Calculated properties

| crystal | symmetry | system | method | remark | result |
|---|---|---|---|---|---|
| monoclinic Zn2SiF8 | C2/m | Cl atom occupying a F lattice site (2-fold site), 1 in every 24 substituted | hybrid DFT (HSE06) | - | calculated widest DOS gap near the Fermi level EF 6.172 eV; calculated electronic gap between occupied and empty levels 6.172 eV |
| tetragonal Sn3Ge2 | I-4m2 | neutral Sn vacancy (site 1 of 3), 30-site supercell, μ_Sn at the Sn-rich limit | DFT (PBEsol) | - | formation enthalpy 1.79 eV |
| zincblende aluminum arsenide | F-43m | Li atom occupying an Al lattice site, 1 in every 16 substituted | hybrid DFT (HSE06) | doubtful | total spin magnetic moment of the cell 0.250 Bohr magnetons; max. atomic spin moment ms 0.021 Bohr magnetons |
| AgBS2 | C2/c | (001) surface, 11.6 Å film | DFT (PBEsol) | - | electron affinity 4.12 eV |
| cubic Sc4Ir3RhPt4Zn4 | P-43m | - | OFR2 | doubtful: it includes the strain energy of another functional's geometry | mixing enthalpy with respect to F-43m ScRhPtZn and F-43m ScIrPtZn -0.083 meV/atom |
| hexagonal HfAgZn | P-6m2 | (11-20) surface plane, 11.3 Å thick film | DFT (LDA) | - | DOS near EF (about ±0.2 eV) 0.855 states/eV per atom |
| trigonal RbHgTlCl6 | P312 | (11-20) surface plane, 3.4 Å thick film | hybrid DFT (HSE06) | - | E_vac − E_VBM 8.14 eV |
| hexagonal KPbP | P6_3mc | neutral P on the Pb site, supercell size: 24 atoms | DFT (PBEsol) | - | calculated electronic gap between occupied and empty levels 0.000 eV |
| CaPb2Br6 | - | neutral Pb vacancy in a sheet, supercell size: 27 atoms | WC | - | E_vac − E_VBM 6.76 eV |
| orthorhombic Ta4WMo3 | Pmmm | - | v2-sregTM | - | DOS near EF (about ±0.4 eV) 0.807 states/eV per atom |
| NbGa | I41/amd | (101) surface, 10.7 Å film | hybrid DFT (HSE06) | - | calculated bandgap 0.00 eV |
| hexagonal MgYRh | P-62m | (10-10) surface plane, 6.3 Å thick film | r2SCAN+SOC | - | calculated bandgap 0.00 eV |
| rhombohedral Co3Ga2Al2 | R-3m | - | DFT (r2SCAN) | - | a-axis length 3.997 Å; lattice parameter c 19.25 Å; mass density 6.923 g/cm³; average nearest-neighbour interatomic distance 2.415 Å; shortest interatomic distance 2.400 Å |
| monoclinic Cs2K2OsO4 | C2/m | (010) surface plane, 9.6 Å thick film | hybrid DFT (HSE06) | - | magnetization M 0.22 μB/atom |
| orthorhombic In4GeS3 | Pmmn | (100) surface plane, 8.3 Å thick film | DFT (PBEsol) | - | workfunction 4.03 eV |
| tetragonal Ca2MgNi4Sb3 | P-4m2 | - | PBEsol+DMFT | - | maximum PM-phase persistent d-shell moment 0.088 Bohr magnetons; maximum equal-time d-shell moment 0.936 Bohr magnetons |
| hexagonal TaNbW2S8 | P-6m2 | - | DFT (r2SCAN) | - | DOS near EF (about ±0.4 eV) 0.345 states/eV per atom |
| TiPt3 | I4/mmm | (100) surface, 7.8 Å film | hybrid DFT (HSE06) | - | DOS near EF (about ±0.2 eV) 0.464 states/eV per atom |
| Cd5S3Se2 | Cm | (010) surface, 6.3 Å film | DFT (r2SCAN) | - | average nearest-neighbour interatomic distance 2.519 Å; slab thickness between the outermost nuclei 4.694 Å; shortest interatomic distance 2.467 Å |
| TiCu3S4 | I-42m | neutral Cu vacancy (site 2 of 2), 32-atom cell | optPBE-vdW | - | DOS near EF (about ±0.4 eV) 0.765 states/eV per atom |
| tetragonal PdCuZn2 | P4/mmm | neutral Pd vacancy, supercell size: 32 atoms | DFT (LDA) | - | DOS near EF (about ±0.4 eV) 0.320 states/eV per atom |
| orthorhombic SrLa2Ir6Si6 | Fmmm | - | DFT (PBEsol) | doubtful: it relaxed to a cell whose proportions differ from the given one's by over 8% | calculated bandgap 0.00 eV |
| In4GaBAs6 | P1 | Si substituting for B, 1 in 4 | PET-OMat-S (machine-learned potential) | - | substitution energy E_sub -1.48 eV |
| NiPS | Pca21 | neutral S vacancy, 24-atom cell, from the pure elements | DFT (PBEsol) | - | formation enthalpy 1.96 eV |